Simulation summary

* Zr$_{6}$FeGaSn [P$\bar{6}$]: DFT (PBEsol) mixing enthalpy with respect to P$\bar{6}$2m Zr$_{6}$FeGa$_{2}$ and P$\bar{6}$2m Zr$_{6}$FeSn$_{2}$ 1.129 meV per atom